{"compound": "the L12 Al3Sc(111) / 11 atomic planes of N-terminated rock-salt TiN(111) / L12 Al3Sc(111) junction", "system": "listed from the bottom up, matched at 1:4:1 surface cells, strained by up to 2.3%, close-packed rows parallel, the two leads aligned", "method": "DFT (PBEsol)", "remark": "the same calculation in r2SCAN missed its lab check; an idealized interface", "W_ad (TiN/upper Al3Sc) [J/m^2]": 5.13}
{"compound": "bare W(110)", "system": "reaction Hf(NEtMe)4 → C12H31HfN4* + H* (by C-H scission; Hf(NEtMe)4 = tetrakis(ethylmethylamido)hafnium) at a full inhibitor layer of butylphosphonic acid (bound by BuPO3H2 → PC4H10O3* + ½ H2; 5.4 per nm²), 1.48 nm² cell", "method": "rev-vdW-DF2//r2SCAN+rVV10", "remark": "not checked against measurements; from a constrained structure, not a true saddle", "E_TS − E(separated reactants) [eV]": 7.55, "activation energy E_a referenced to the adsorbed state [eV]": 8.18, "ΔE_TS = E_TS(with inhibitor) − E_TS(without inhibitor), best site on each surface [eV]": 10.38}